DFT results

monoclinic HfO2 [P21/c], Nb–Si defect pair (Nb_Hf–Si_Hf), charge -2, spin 1/2, about C1 symmetry, nucleus: O with 3 Hf at 2.07 to 2.13 Å, 3.94 Å from the atom with the most spin by HSE06 (remark: may be spin-contaminated) -> isotropic ¹⁷O hyperfine constant A_iso 41.7 MHz, ¹⁷O dipolar hyperfine coupling T (A∥ = a_iso + 2T) 4.42 MHz, nuclear quadrupole coupling constant of ¹⁷O 0.97 MHz, EFG asymmetry parameter η 0.48, Voronoi spin population of the atom -0.048 electrons, local s-channel spin population (PAW-sphere projection) -0.005 electrons
tetragonal SrTiO3 [I4/mcm], Cr on Ti's site, charge -1, spin 3/2, about C1 symmetry, nucleus: O with 1 Ti at 1.90 Å, 1 Cr at 1.97 Å and 3 Sr at 2.65 to 2.75 Å, 1.97 Å from the atom with the most spin, mean of 3 alike by PBEsol on HSE06 geometries (remark: some of the distortion may be the host's own; its structure isn't quite that of the measured centre) -> isotropic ¹⁷O hyperfine constant A_iso 2.69 MHz, ¹⁷O dipolar hyperfine coupling T (A∥ = a_iso + 2T) 1.21 MHz, nuclear quadrupole coupling constant of ¹⁷O -2.00 MHz, Voronoi spin population of the atom 0.028 electrons
sapphire (Al2O3), Ir interstitial, charge -2, spin 1/2, about C1 symmetry, nucleus: O with 4 Al at 1.81 to 2.14 Å, 4.48 Å from the atom with the most spin by DD-PBE0 on HSE06 geometries (remark: a lower, rearranged state exists) -> isotropic ¹⁷O hyperfine constant A_iso -9.74 MHz, ¹⁷O dipolar hyperfine coupling T (A∥ = a_iso + 2T) -1.97 MHz, nuclear quadrupole coupling constant of ¹⁷O 3.53 MHz, Voronoi spin population of the atom 0.011 electrons
ordered Hf0.5Zr0.5O2 [Pc], Sc replacing Hf, polar orthorhombic phase, Hf and Zr in alternate (001) planes, charge 0, spin 1/2, about C1 symmetry, nucleus: O with 1 Sc at 2.16 Å, 1 Hf at 2.25 Å and 1 Zr at 2.27 Å, with the most spin by PBEsol on HSE06 geometries (remark: a lower, rearranged state exists) -> isotropic ¹⁷O hyperfine constant A_iso -21.6 MHz, ¹⁷O dipolar hyperfine coupling T (A∥ = a_iso + 2T) -80.8 MHz, nuclear quadrupole coupling constant of ¹⁷O -8.28 MHz, Voronoi spin population of the atom 0.548 electrons